Computed values

magnesium chromate in Cmcm was studied in r2SCAN meta-GGA, where its highest phonon frequency equals 1053 cm-1, its highest longitudinal phonon frequency at gamma equals 1053 cm-1, its mean phonon frequency equals 434 cm-1, its Debye temperature of the mean phonon frequency equals 832 K, its widest phonon gap equals 333 cm-1 and its zero point energy equals 80.7 meV/atom.
GeSiSe3 in P-31m was studied in r²SCAN+rVV10, where its highest phonon frequency equals 511 cm-1, its mean phonon frequency equals 175 cm-1, its Debye temperature of the mean phonon frequency equals 336 K, its widest phonon gap equals 108 cm-1, its zero point energy equals 32.6 meV/atom and its isochoric specific heat at 298 K equals 0.341 J/(g K).
Within r2SCAN meta-GGA, LaAgO3 in Pbcm is found to have a highest phonon frequency of 648 cm-1, a highest longitudinal phonon frequency at gamma of 648 cm-1, a mean phonon frequency of 302 cm-1, a Debye temperature of the mean phonon frequency of 580 K, a widest phonon gap of 49 cm-1 and a zero point energy of 56.2 meV/atom.
Within r2SCAN meta-GGA, B2 cadmium oxide (remark: has imaginary modes; may be too low, without LO-TO splitting) is found to have a highest phonon frequency of 457 cm-1.
CrRh3 in Pm-3m was studied in r2SCAN meta-GGA, where its highest phonon frequency equals 275 cm-1, its mean phonon frequency equals 179 cm-1, its Debye temperature of the mean phonon frequency equals 343 K, its widest phonon gap equals 0 cm-1, its zero point energy equals 33.3 meV/atom and its isochoric specific heat at 298 K equals 0.259 J/(g K).
BaInCr2O8 in P-3 was studied in r²SCAN+U (remark: has imaginary modes; may be too low, without LO-TO splitting), where its highest phonon frequency equals 974 cm-1.
Within r2SCAN meta-GGA, La6Sb4O12Te3 in Fd-3m is found to have a highest phonon frequency of 639 cm-1, a mean phonon frequency of 246 cm-1, a Debye temperature of the mean phonon frequency of 471 K, a widest phonon gap of 26 cm-1, a zero point energy of 45.7 meV/atom and an isochoric specific heat at 298 K of 0.284 J/(g K).
Within r2SCAN meta-GGA, NdCoSi3 in I4mm is found to have a highest phonon frequency of 390 cm-1, a mean phonon frequency of 235 cm-1, a Debye temperature of the mean phonon frequency of 450 K, a widest phonon gap of 18 cm-1, a zero point energy of 43.7 meV/atom and an isochoric specific heat at 298 K of 0.385 J/(g K).
CsYbS2 in P63/mmc was studied in r²SCAN+rVV10 (remark: may be too low, without LO-TO splitting), where its highest phonon frequency equals 270 cm-1.
ErCu4Ag in F-43m was studied in r2SCAN meta-GGA, where its highest phonon frequency equals 288 cm-1, its mean phonon frequency equals 143 cm-1, its Debye temperature of the mean phonon frequency equals 273 K, its widest phonon gap equals 0 cm-1, its zero point energy equals 26.5 meV/atom and its isochoric specific heat at 298 K equals 0.271 J/(g K).
Within r²SCAN+U, NiGa2O4 in Imma is found to have a highest phonon frequency of 727 cm-1, a mean phonon frequency of 382 cm-1, a Debye temperature of the mean phonon frequency of 733 K, a widest phonon gap of 0 cm-1, a zero point energy of 71.0 meV/atom and an isochoric specific heat at 298 K of 0.496 J/(g K).
Within r2SCAN meta-GGA, antiperovskite Mn3PdN in Pm-3m is found to have a highest phonon frequency of 613 cm-1, a mean phonon frequency of 244 cm-1, a Debye temperature of the mean phonon frequency of 468 K, a widest phonon gap of 72 cm-1, a zero point energy of 45.3 meV/atom and an isochoric specific heat at 298 K of 0.380 J/(g K).